Computed values

InB<sub>2</sub>N<sub>3</sub> in P3m1, -2.4% axial strain in the [0001] direction by PET-MAD-S 1.6+D3(BJ) (machine-learned potential) → volume 8.6 Å³ per atom